Computed values

With r2SCAN meta-GGA, we obtain for an O atom (bonded to 2 Ga and 1 Zn; to 1 In, 2 Ga and 1 Zn without the defect; 2.80 Å from the defect) at an O vacancy (charge 0; the missing O was bonded to 1 In, 1 Ga and 1 Zn; nearest metals In at 1.6 Å, Ga at 1.6 Å, Zn at 2.7 Å, Zn at 3.1 Å and Ga at 3.4 Å) in InGaZnO4 (amorphous) (remark: not checked against measurements; a learned potential made the glass; with the core hole its sign may differ) a ΔE_B(O 1s, initial state) with respect to the pristine-film O average of -0.57 eV and a defect-induced initial-state shift in the O 1s binding energy of the same atom of -0.45 eV.